{"compound": "one N₂ molecule on free-standing single-layer 1H-MoS₂ with two S atoms removed, one from each face, from the closest possible pair of sites", "system": "translocation transition state", "method": "r2SCAN+rVV10", "remark": "the gas bonds to the opening on its way, and may stay there; the molecule can also react with the sheet", "vertical distance from the center of mass (COM) to the sheet's midplane [Å]": 2.79, "COM-to-defect-center distance projected onto the sheet plane [Å]": 0.37, "acute inclination of the molecular axis to the sheet normal [deg]": 21, "Bader charge of the molecule [e]": -0.12, "minimum molecule–sheet distance d(N_mol–Mo_sheet) [Å]": 2.35, "molecular N-N bond length [Å]": 1.107}